Simulation summary

Calculations on a Si dangling bond (backed by two Si and one Ge, a model of the Pb1 centre) with As in place of the Si near the interface of SiO2 on Si0.75Ge0.25(001) strained to Si (1.0 Å into the Si0.75Ge0.25 from interface 1) with HSE06 hybrid DFT (remark: one site in one model; shallow levels aren't counted) yield a charge state stable throughout the band gap of Si0.75Ge0.25 of 0.00 e.